{"formula": "V", "sg": "Im-3m", "case": "O trapped at a vacancy, O next to 5 V", "xc": "RPBE on rescaled r2SCAN geometries", "remark": "not checked against measurements; run without spin, though r2SCAN would give the crystal moments", "Eb of interstitial O to the vacancy (no ZPE, Eb > 0 for attraction) [eV]": 0.47, "trapping energy of interstitial oxygen at the vacancy (positive if trapping is favourable, including r2SCAN zero-point energy) [eV]": 0.47}
{"formula": "titanium disilicide", "sg": "Fddd", "case": "V_Ti–O complex, O in 2-fold Si coordination", "xc": "PBEsol on rescaled r2SCAN geometries", "remark": "not checked against measurements", "Eb of interstitial O to the vacancy (no ZPE, Eb > 0 for attraction) [eV]": 1.50, "trapping energy of interstitial oxygen at the vacancy (positive if trapping is favourable, including r2SCAN zero-point energy) [eV]": 1.51}